{"formula": "CaTiN2 (010)", "sg": "Pmmn, No. 59", "case": "outermost layer CaTiN2, subsurface CaTiN2, from the bulk band edges", "xc": "hybrid DFT (HSE06)", "ionisation energy [eV]": 4.32}
{"formula": "ordered AgInTe0.5Se1.5 (001)", "sg": "C2, No. 5", "case": "outermost layer Ag, subsurface Te, from the bulk band edges", "xc": "r2SCAN+rVV10", "ionisation energy [eV]": 5.33}
{"formula": "ordered Mg0.125Cd0.875Te (210)", "sg": "F-43m, No. 216", "case": "outermost layer half a layer of Te, subsurface MgCd3, from the bulk band edges", "xc": "hybrid DFT (HSE06)", "ionisation energy [eV]": 6.23}
{"formula": "Rb2Pb(SeO4)2 (10-11)", "sg": "R-3m, No. 166", "case": "outermost layer half a layer of Pb, subsurface Rb, from the bulk band edges", "xc": "hybrid DFT (HSE06)", "ionisation energy [eV]": 6.58}